Calculated properties

| Compound | Space group | Theory | Magnetic moment per atom [Bohr magnetons per atom] |
|---|---|---|---|
| Cl6GdIr | #5 | r²SCAN+rVV10 | 0.88 |
| Cs2F10OOs2 | #13 | r²SCAN | 0.00 |
| Li4CrU3S8 | C2/m | r²SCAN | 0.75 |
| Mn2Pd5V | #55 | r²SCAN | 0.81 |
| CuF6Ir | #15 | r²SCAN+U | 0.00 |
| O14P4V3Zn | #14 | r²SCAN+U | 0.00 |
| Cu2In4Sc3 | #12 | r²SCAN | 0.15 |
| MoPt2Ta | #139 | r²SCAN | 0.10 |
| AgF6Fr2Ni | #139 | r²SCAN+U | 0.10 |
| INaO6V | #149 | r²SCAN | 0.00 |
| La2Zn | #139 | r²SCAN | 0.31 |
| Ba2CaNpO6 | #14 | r²SCAN+U | 0.00 |
| YNi5As2 | Immm | r²SCAN | 0.19 |
| FeGa2Pt5 | #65 | r²SCAN | 0.00 |
| Ba3PtO5 | P4/mbm | r²SCAN | 0.22 |
| Cu2O19Rb2Si8 | #11 | r²SCAN | 0.00 |
| Ba3NpO9U2 | #164 | r²SCAN+U | 0.47 |
| AlB2Fe5Hf2 | #127 | r²SCAN | 0.48 |
| ClS4U | #2 | r²SCAN+rVV10 | 0.00 |
| F8Li2PaSr | #82 | r²SCAN | 0.08 |
| RbMnF4·H2O | #15 | r²SCAN+U | 0.00 |
| Cr6HfP4 | #187 | r²SCAN | 0.06 |
| CdCl2-type cobalt(II) chloride | #166 | r²SCAN+U+rVV10 | 0.00 |
| CuNiO6Pt2 | #65 | r²SCAN+U | 0.00 |
| CuK2S8U3 | #160 | r²SCAN+rVV10 | 0.36 |
| Pb4MnS5 | I4 | r²SCAN+rVV10 | 0.00 |
| Li2PuRb2Te4 | #12 | r²SCAN+rVV10 | 0.00 |
| Br8Fe2Fr | #12 | r²SCAN+U+rVV10 | 0.00 |
| Cr3FeAl2 | P4mm | r²SCAN | 0.29 |
| PbNp(PO4)2 | R-3 | r²SCAN | 0.25 |
| AgBiCsF6 | #1 | r²SCAN | 0.00 |
| Li5O6Pu | #12 | r²SCAN+U | 0.00 |